r²SCAN molecular dynamics gives a lattice Te atom given an initial recoil energy in Sb2Te3 (tetradymite structure, 6-fold coordinated by Sb, 140-atom supercell at 0 K, r2SCAN+rVV10 lattice constants, recoil ~3° from [0001] and 48° from a bond direction, impact parameter 2.4 Å with the Sb atom 2.1 Å ahead) (remark: not checked against measurements; from the kinematics of one head-on collision with a free atom) a kinematic threshold energy Eth of incident H ions for any lasting lattice damage of 334 eV, a kinematic threshold energy Eth of incident He ions for any lasting lattice damage of 88.2 eV, a kinematic threshold energy Eth of incident B ions for any lasting lattice damage of 36.1 eV, a kinematic threshold energy Eth of incident F ions for any lasting lattice damage of 23.0 eV, a kinematic threshold energy Eth of incident Ar ions for any lasting lattice damage of 14.3 eV and a kinematic threshold energy Eth of incident As ions for any lasting lattice damage of 11.2 eV.

r²SCAN molecular dynamics gives a recoiling O atom in InGaZnO4 (layered, Ga/Zn-ordered structure, axes b < a < c, bonded to 1 Ga and 3 In, 182-atom cell at 0 K, kicked about 3° off [-100], 28° from pointing at a bonded neighbour, on a line that passes 1.1 Å from the In atom 2.0 Å ahead) (remark: this method missed its lab check in oxides; may be off, as a trajectory didn't conserve energy well; may depend on the k-points and the cell's size; from the kinematics of one head-on collision with a free atom) a kinematic threshold energy Eth of incident H ions for any lasting lattice damage of 96.8 eV, a kinematic threshold energy Eth of incident He ions for any lasting lattice damage of 33.7 eV, a kinematic threshold energy Eth of incident B ions for any lasting lattice damage of 22.4 eV, a kinematic threshold energy Eth of incident F ions for any lasting lattice damage of 21.8 eV, a kinematic threshold energy Eth of incident Ar ions for any lasting lattice damage of 26.4 eV and a kinematic threshold energy Eth of incident As ions for any lasting lattice damage of 37.2 eV.